First-principles data

Task: estimate the r²SCAN+rVV10 result for a neutral Sb vacancy defect in GaAl<sub>2</sub>PSb<sub>2</sub> (space group Cm) (relative to the pure elements, supercell of 30 atoms) (remark: doubtful: it includes the strain energy of another functional's geometry).
Answer: defect formation enthalpy ΔH<sub>f</sub> 3.4 eV

Task: estimate the DFT-r2SCAN result for a neutral Cd interstitial in BaCdOSe (space group P63mc) (32-atom cell, from the pure elements).
Answer: defect formation enthalpy ΔH<sub>f</sub> 2.7 eV

Q: What does DFT-r2SCAN give for the (110) surface of Zr2TiNb2N5 (space group I4mm) (4.4 Å film)?
A: The mean NN distance is 2.134 Å, the slab thickness d between the centres of the outermost atoms is 2.488 Å and the separation of the closest pair of atoms is 2.080 Å.

Q: What does DFT-PBEsol give for the (001) facet of SrMgGe<sub>3</sub> (space group Cmcm) (thickness t = 8.1 Å)?
A: The γ<sub>surf</sub> is 0.7 J m-2.

Q: What does r²SCAN+rVV10 give for the (11-20) surface of Co5Cu2 (space group R-3m) (6.2 Å film)?
A: The magnetic moment is 1.3 μ_B/atom.

Q: What does r²SCAN+D3(BJ) give for a freestanding sheet of MoReS<sub>3</sub>Se (space group P2/m) (1L)?
A: The formation energy per atom is -0.6 eV per atom.

Q: What does DFT-HSE06 give for the (10-10) facet of Pb<sub>3</sub>SnS<sub>4</sub> (space group R-3m) (thickness t = 3.6 Å)?
A: The ionization potential is 4.8 eV.

Task: estimate the DFT-r2SCAN result for the (110) facet of IrCo<sub>7</sub>Ni<sub>2</sub> (space group C2/m) (thickness t = 9.8 Å).
Answer: γ<sub>surf</sub> 2.6 J m-2

Task: estimate the MS-B86bl result for the (110) facet of full-Heusler ScAu<sub>2</sub>Al (thickness t = 11.5 Å).
Answer: E<sub>vac</sub> − E<sub>F</sub> 3.9 eV

Q: What does DFT-r2SCAN give for the (11-20) surface of K4ZnSb2 (space group R-3m) (11.9 Å film)?
A: The γ<sub>surf</sub> is 0.3 J m-2.

Q: What does SCAN+rVV10 give for the (001) surface of AmP (space group Fm-3m) (11.3 Å film)?
A: The E<sub>vac</sub> − E<sub>F</sub> is 3.8 eV.

Q: What does MACE-MPA-0 (machine-learned potential) give for Sb at the Ge position (site 1 of 2) in UCo<sub>2</sub>Ge<sub>2</sub> (space group Cmmm) (1/12 substitution)?
A: The substitution energy is 0.6 eV.

Task: estimate the r²SCAN+D3(BJ) result for a neutral Se vacancy defect (site 1 of 4) in Hf<sub>3</sub>TaS<sub>4</sub>Se<sub>4</sub> (space group Cm) (periodic cell with 24 atoms).
Answer: average DOS within approximately ±0.4 eV of the Fermi level 0.347 states/eV per atom

Q: What does DFT-HSE06 give for a neutral Y vacancy defect (6-fold site) in Y<sub>8</sub>GeAs<sub>3</sub>Te<sub>3</sub> (space group R-3m) (relative to the pure elements, supercell of 30 atoms) (remark: doubtful: it includes the strain energy of another functional's geometry)?
A: The defect formation enthalpy ΔH<sub>f</sub> is 2.7 eV.

Task: estimate the DFT (LDA) result for WAl3 (space group Pmm2).
Answer: average DOS within approximately ±0.4 eV of the Fermi level 0.344 states/eV per atom

Task: estimate the DFT (LDA) result for MgGePAs (space group I2<sub>1</sub>2<sub>1</sub>2<sub>1</sub>).
Answer: electron effective mass 0.11 m_0